Computed values

- BaSrTl2I6 (space group R3), +1.5% uniaxial strain along [0001]: PBE0 strong optical absorption onset E_onset at 10 μm⁻¹ 5.176 eV, R at 589 nm 10.01 %, n at 589 nm 1.926, imaginary part of the refractive index at 589 nm 0.000, n at 193 nm 2.250, imaginary part of the refractive index at 193 nm 1.470
- Sr5LaN4 (space group C2/m, monoclinic), +0.5% biaxial strain in the (100) plane: DFT (PBEsol) volume per atom 23.5 Å^3/atom
- Sr2Cu2CdO2Se2 (space group I4/mmm, tetragonal), on the lattice of Sr2Cu2ZnO2Se2: HSE06 hybrid DFT (remark: doubtful) calculated lowest direct band-gap energy E_dir 1.756 eV
- Cs2NaCoC6N6 (space group Fm-3m, cubic): PBEsol+DMFT calculated energy gap 4.47 eV
- NiRu7 (space group P-6m2): WC R at 589 nm 71.45 %, n at 589 nm 4.703, imaginary part of the refractive index at 589 nm 5.776, n at 193 nm 0.708, imaginary part of the refractive index at 193 nm 2.560
- LiCuHgSnTe4 (space group I-4): SevenNet-0 (machine-learned potential) volume per atom 32.3 Å^3/atom
- HfPd2In (space group P4/mmm, tetragonal), -0.75% uniaxial strain along [100]: MS-PBEl volume per atom 17.9 Å^3/atom
- Cs2InBiBr6 (space group Fm-3m): evGW0@PBEsol calculated lowest direct band-gap energy E_dir 1.607 eV